DFT results

At the r²SCAN level, a MoW2Ta(110) slab (space group P4mm, tetragonal) (6.7 Å thick) shows a surface energy σ of 3.4 J/m2.
According to PBEsol, GaNa3H6 (space group Fm-3m, cubic) has a Hill-averaged Poisson ratio of 0.378, a longitudinal sound velocity vl (polycrystalline) of 4.514 km s⁻¹, a polycrystalline transverse sound velocity of 1.996 km s⁻¹ and an elastic Debye temperature θD of 296.6 K.
According to r²SCAN+rVV10, an atomically thin sheet of SnWS2Se2 (space group Cm, monoclinic) (2-layer) has an avg. NN distance rNN of 2.486 Å, a thickness t measured between outermost atomic centres of 9.403 Å and an avg. interlayer spacing of 6.170 Å.
At the r²SCAN+D3(BJ) level, HfSe5 (space group Cmcm, orthorhombic) shows a ΔHf of -0.8 eV per atom.
According to PBEsol, a (110)-oriented film of InCuRhZr (ca. 9 Å thick, outermost copper exchanged for cobalt) has a mean density of states in a window of roughly ±0.2 eV centred on EF of 0.772 states/eV per atom.
According to r²SCAN+rVV10, the (010) surface of La6GeTe5 (space group C2/m) (13.5 Å film) has a mean density of states in a window of roughly ±0.2 eV centred on EF of 0.610 states/eV per atom.
At the PBEsol level, the (100) surface of FePd6Zn5 (space group C2/m) (19.6 Å film) shows a net magnetization of 0.3 μB/atom.
At the PBEsol level, a ZnAu2Sc(110) slab (space group Fm-3m, cubic) (6.9 Å thick) shows a work function Φ of 4.0 eV.
At the HSE06 level, a (101) film of LaPd4In2 (about 9 Å thick (on the ordered crystal's own axes), with Cd for the outermost In) shows a work function Φ of 4.3 eV.
According to HSE06, GaIn3ScN5 (space group R3m, rhombohedral) has a calculated maximum bandgap in the neighbourhood of the Fermi energy of 1.430 eV and a calculated gap between the highest occupied and lowest unoccupied levels of 1.430 eV.
At the PBEsol level, an IrSrBN(100) slab (space group P4/nmm, tetragonal) (9.4 Å thick) shows a mean density of states in a window of roughly ±0.2 eV centred on EF of 0.617 states/eV per atom.
According to r²SCAN+rVV10, the (100) surface of WCoPt2 (space group I4/mmm) (3.8 Å film) (remark: doubtful: it includes the strain energy of another functional's geometry) has a surface energy σ of 2.7 J/m2.
According to PBEsol+DMFT, Al3Co2W3 (space group P-62m, hexagonal) has a largest long-lived d-shell local moment in the paramagnetic state of 0.155 μ_B, a highest instantaneous on-site magnetic moment of the d electrons of 1.460 μ_B and a quasiparticle mass renormalization of 1.124.
At the r²SCAN level, a Pb dopant on an Al site (Pb_Al) (3-fold site) in Al3Ir (space group P6_3/mmc, hexagonal) (Pb doping level: 16.7%) shows a mean density of states in a window of roughly ±0.4 eV centred on EF of 0.277 states/eV per atom.
At the r²SCAN+D3(BJ) level, an atomically thin sheet of VMoWSe6 (space group Cm, monoclinic) (1 layer thick) shows a ΔHf of -0.6 eV per atom.
At the PBEsol level, Ni2CoV3 (space group P4/mmm, tetragonal) shows a mean density of states in a window of roughly ±0.2 eV centred on EF of 0.979 states/eV per atom, a VRH shear modulus G of 85.66 GPa, an aggregate Young's modulus Y (VRH) of 229.0 GPa, an elastic constant C11 of 404.7 GPa, an elastic constant C12 of 115.0 GPa and an elastic constant C13 of 171.5 GPa.
According to r²SCAN+rVV10, a Cl dopant on a S site (Cl_S) (site 3 of 3) in PtZrS3Se (space group P3m1, trigonal) (substitution level 1/12) (remark: doubtful: it includes the strain energy of another functional's geometry) has a substitution energy E_sub of -0.2 eV.
According to r²SCAN, an IrGe4(001) slab (space group Ccce, orthorhombic) (5.7 Å thick) has a work function Φ of 4.3 eV.
At the r²SCAN+SOC level, a Ta dopant on a Zr site (Ta_Zr) (site 1 of 4) in MoZr4HfN6 (space group P3m1, trigonal) (substitution level 1/16) shows a mean density of states in a window of roughly ±0.4 eV centred on EF of 0.332 states/eV per atom.
According to LDA, a neutral Al-site vacancy (V_Al) (site 5 of 5) in Al5BN3As3 (space group P3m1, trigonal) (48-atom cell, μi = μi(pure element)) (remark: doubtful: it includes the strain energy of another functional's geometry) has a defect formation enthalpy ΔHf of 0.2 eV.
At the LAK level, MgSc2Sn2 (space group P4/mbm) shows a ΔHf of -0.4 eV per atom.
At the v2-sregTM level, rock-salt InAs (space group Fm-3m, cubic) shows a mean density of states in a window of roughly ±0.2 eV centred on EF of 0.568 states/eV per atom and a mean Fermi velocity ⟨vF⟩ of 7.666 10⁵ m/s.
At the r²SCAN level, WFeCa2O6 (space group R3, rhombohedral) shows an a-axis lattice constant of 5.527 Å and a length of lattice vector c of 13.24 Å.
At the optPBE-vdW level, Cu5V (space group P2/m, monoclinic) shows a mean density of states in a window of roughly ±0.4 eV centred on EF of 0.719 states/eV per atom, a near-EF spin polarization of 25.47 % and a highest spin magnetic moment among all atomic sites of 1.771 μ_B.